DFT results

Q: What does r2SCAN+rVV10//rev-vdW-DF2 give for the reaction RhCl(CO)2* → Rh(CO)2* + Cl* on Al/Rh-terminated RhAl(110) precovered with 5.9 CH3 per nm² (1.01 nm² cell) (remark: the same calculation in rev-vdW-DF2 missed its lab check on clean surfaces' barriers; any barrier to entering the layer is left out; no saddle, as the path falls straight to the products; the top lies below the separated reactants or products)?
A: The maximum energy along the proposed reaction path, relative to the gas-phase reactant is -2.93 eV.

Task: estimate the rev-vdW-DF2 result for SiH4* → SiH3* + H* on Ir(211) already carrying 3.7 × 10¹⁴ Si adatoms/cm² (simulation cell of 1.09 nm² in the surface plane) (remark: this method missed its lab check on clean surfaces' barriers; no saddle was found on the path; a reactant or product has no intact minimum; further bonds break past the saddle).
Answer: maximum energy along the proposed reaction path, relative to the gas-phase reactant -0.15 eV

Q: What does RPBE//rev-vdW-DF2 give for RuOF4* → RuF4* + O* on Ru(0001) already carrying 11.8 × 10¹⁴ Si adatoms/cm² (simulation cell of 1.02 nm² in the surface plane) (remark: the layer has a lower arrangement that the search missed; the surface itself rearranges; no saddle was found on the path; further bonds break past the saddle)?
A: The maximum energy along the proposed reaction path, relative to the gas-phase reactant is -5.79 eV and the E_max(covered) − E_max(clean) along the proposed path, each referenced to the gas is -2.85 eV.

Q: What does rev-vdW-DF2 give for the reaction Al(C2H5)2(Cp)* → Al(C2H5)2* + (Cp)* on Al-terminated NiAl(100) (remark: this method missed its lab check; no saddle was found on the path)?
A: The maximum energy along the proposed reaction path, relative to the gas-phase reactant is -2.67 eV.

Task: estimate the optB88-vdW//rev-vdW-DF2 result for the reaction I2* → 2 I* on W(110) (remark: the same calculation in rev-vdW-DF2 missed its lab check; no saddle, as the path falls straight to the products; a reactant or product has no intact minimum).
Answer: maximum energy along the proposed reaction path, relative to the gas-phase reactant -2.29 eV

Q: What does rev-vdW-DF2 give for the reaction Al(C2H5)3* → Al(C2H5)2* + C2H5* on Al-terminated RuAl(100) precovered with 2.5 (EtCp) per nm² (1.61 nm² cell) (remark: this method missed its lab check on clean surfaces' barriers; the barrier may be far too high, as the path may not begin at the reactant's lowest pose; the layer rearranges into a higher form than its reference, and a lower one may exist; the search may have missed a lower arrangement of the layer; any barrier to entering the layer is left out; no saddle, and the path may rise further)?
A: The maximum energy along the proposed reaction path, relative to the gas-phase reactant is 0.21 eV.

Q: What does optB88-vdW//rev-vdW-DF2 give for H transfer to the surface (Si2H6* → SiH3SiH2* + H*) on the Si-terminated NbSi2(10-12) slab with a preadsorbed Cl layer of 9.1 atoms nm⁻² (simulation cell of 1.53 nm² in the surface plane) (remark: the same calculation in rev-vdW-DF2 missed its lab check on clean surfaces' barriers; the layer has a lower arrangement that the search missed; the surface itself rearranges; counts from the reactant's rearranged layer; the top may be too high, as its layer is in a higher form than the reactant's; the search may have missed a lower arrangement of the layer; may include a further rebuilding of the surface; the barrier may be far too high, as the top wasn't joined to the reactant; getting through the layer probably has a higher barrier; no saddle, as the path falls straight to the products)?
A: The maximum energy along the proposed reaction path, relative to the gas-phase reactant is 0.72 eV.

Q: What does r2SCAN+rVV10//rev-vdW-DF2 give for the IrCl(CO)3* → Ir(CO)3* + Cl* elementary reaction on Si-terminated IrSi ((011) facet, axes b < a < c) with an Si precoverage of 7.6 per nm² (simulation cell of 1.57 nm² in the surface plane) (remark: the same calculation in rev-vdW-DF2 missed its lab check on clean surfaces' barriers; no saddle, as the path falls straight to the products)?
A: The maximum energy along the proposed reaction path, relative to the gas-phase reactant is -3.38 eV.

Q: What does r2SCAN+rVV10//rev-vdW-DF2 give for HI* dissociation into H* and I* on F-covered Rh(111) (11.9 F atoms nm⁻²) (simulation cell of 1.01 nm² in the surface plane) (remark: the same calculation in rev-vdW-DF2 missed its lab check on clean surfaces' barriers; any barrier to entering the layer is left out; no saddle, as the path falls straight to the products; the slab's lower magnetic state isn't used)?
A: The maximum energy along the proposed reaction path, relative to the gas-phase reactant is -0.60 eV.